Computed values

* the reaction SiBr3Cl* → SiBr2Cl* + Br* on Si-terminated TaSi2(10-12): rev-vdW-DF2 Si-Br separation at the saddle point for the dissociating bond 2.37 Å, ν‡ (magnitude of the imaginary frequency, fixed slab) 77 1/cm, Bader charge on the adsorbate in the transition state (net) -0.21 e, ZPE(TS) − ZPE(reactant state) -0.02 eV
* SiBr* + * → Br* + Si* on Si-terminated tetragonal WSi$_2$(112), with * a surface site: rev-vdW-DF2 Si-Br separation at the saddle point for the dissociating bond 2.41 Å, ν‡ (magnitude of the imaginary frequency, fixed slab) 53 1/cm, Bader charge on the adsorbate in the transition state (net) -0.19 e, ZPE(TS) − ZPE(reactant state) -0.01 eV